Calculated properties

When Al₃P₂As (space group Cm, No. 8) is calculated with PBEsol, the longitudinal wave speed cL in a polycrystal is 7.017 km s⁻¹, the shear sound speed (polycrystalline) is 3.917 km s⁻¹ and the Debye temperature from elastic constants is 469.0 K.
We ran PET-MAD-S 1.6 (machine-learned potential) on HfPtSi (space group F-43m) and found that its longitudinal wave speed cL in a polycrystal is 4.694 km s⁻¹, its shear sound speed (polycrystalline) is 2.372 km s⁻¹ and its Debye temperature from elastic constants is 298.9 K.
We ran PET-MAD-S 1.6 (machine-learned potential) on Y₂CuPd (space group Fm3̄m, No. 225) and found that its longitudinal wave speed cL in a polycrystal is 4.203 km s⁻¹, its shear sound speed (polycrystalline) is 2.166 km s⁻¹ and its Debye temperature from elastic constants is 261.4 K.
We ran PBEsol on Y₄N₂Br₃Cl₃ (space group Cm, No. 8) and found that its longitudinal wave speed cL in a polycrystal is 3.107 km s⁻¹, its shear sound speed (polycrystalline) is 1.868 km s⁻¹ and its Debye temperature from elastic constants is 212.6 K.
Measurements on PbF2 (Fm-3m) find a longitudinal speed of sound of 3.407 km/s (fluorite, 298 K, Hill average of single-crystal elastic constants, resonance), a transverse speed of sound of 1.717 km/s (fluorite, single crystal, 300 K, Hill average of single-crystal constants, ultrasonic pulse) and a Debye temperature of 219 K (cubic). We ran PET-OMAD-S (machine-learned potential) on β-PbF₂ and found that its longitudinal wave speed cL in a polycrystal is 3.425 km s⁻¹, its shear sound speed (polycrystalline) is 1.551 km s⁻¹ and its Debye temperature from elastic constants is 202.1 K.
When Rh₂CdIn₃ (space group Fmmm, No. 69) is calculated with PBEsol, the longitudinal wave speed cL in a polycrystal is 4.424 km s⁻¹, the shear sound speed (polycrystalline) is 2.341 km s⁻¹ and the Debye temperature from elastic constants is 283.9 K.
We ran PBEsol on CsRbAu₂Te₂Se₄ (space group C2, No. 5) and found that its longitudinal wave speed cL in a polycrystal is 2.160 km s⁻¹, its shear sound speed (polycrystalline) is 1.156 km s⁻¹ and its Debye temperature from elastic constants is 122.3 K.
We ran PBEsol on ZnCdSn₂O₆ (space group R3, No. 146) and found that its longitudinal wave speed cL in a polycrystal is 6.175 km s⁻¹, its shear sound speed (polycrystalline) is 3.207 km s⁻¹ and its Debye temperature from elastic constants is 468.3 K.